Calculations on Hf4PtPd (P4/mmm) with r²SCAN+SOC yield a ΔH_f of -0.65 eV atom⁻¹.

With r2SCAN, we obtain for Ta2CoNi3 (R-3m) (remark: doubtful: the cell and its end members may not have kept one structure) an energy of mixing ΔE_mix (reference states: TaCo2 and TaNi2, both in space group Fd-3m) of 5.288 meV atom⁻¹.

Calculations on Ag2ZnSnS4 (I-42m) (+0.5% biaxial strain in the (001) plane) with CAM-B3LYP yield a calculated smallest valence-to-conduction band gap at the same k-point of 4.064 eV, a strain energy per atom of 0.246 meV atom⁻¹ and a mean biaxial stress (tension positive) of 0.334 GPa.

Calculations on Ag2Br4Fe (Cmmm) with r²SCAN-L yield a total magnetic moment per atom of 0.57 Bohr magnetons per atom.

With PET-OMat-S (machine-learned potential), we obtain for Ga3InP2Sb2 (P3m1) a single-crystal elastic constant C44 of 26.32 GPa, a Poisson's ratio (Voigt–Reuss–Hill average) of 0.257, a calculated Vickers hardness (empirical relation) of 4.580 GPa, a longitudinal sound velocity v_l (polycrystalline) of 4.357 km/s, a v_t (polycrystal) of 2.493 km/s and an elastic Debye temperature θ_D of 275.7 K.

With PET-MAD-S 1.6 (machine-learned potential), we obtain for MoRh2W3 (Fmm2) a ΔH_f of 0.12 eV atom⁻¹.

With HSE06, we obtain for O3Sr2Zn (Pnma) (-1% biaxial strain parallel to (100)) a calculated band gap of 4.38 eV.

Calculations on CuTi2As3 (P-4m2) with r2SCAN yield a lowest zone-centre optic mode frequency (negative when imaginary) of 82.10 cm⁻¹.

Calculations on potassium carbodiimide (C2/m) with r2SCAN yield an average volume per atom of 17.9 Å³ per atom.

Calculations on Cd2Mg3O5 (Immm) (same cell size and shape as Mg3Zn2O5) with HSE06 yield a calculated smallest valence-to-conduction band gap at the same k-point of 4.312 eV.

With r2SCAN, we obtain for rock-salt tantalum monoxide (same cell size and shape as TaC) an electronic density of states near the Fermi level (within about 0.2 eV) of 0.606 states/eV per atom and an average Fermi velocity of 8.325 10⁵ m/s.

With PET-OMAD-S (machine-learned potential), we obtain for BrCl2Cs3I3K3 (Cm) a G_VRH of 5.68 GPa, a polycrystalline Young's modulus (Hill) of 14.75 GPa, a maximum phonon frequency at Γ (simulation cell) of 113.4 cm⁻¹, an energy of mixing ΔE_mix (reference states: CsKBrI and CsKClI, both in space group R3m) of 0.871 meV atom⁻¹, a Poisson's ratio (Voigt–Reuss–Hill average) of 0.298 and a longitudinal sound velocity v_l (polycrystalline) of 2.408 km/s.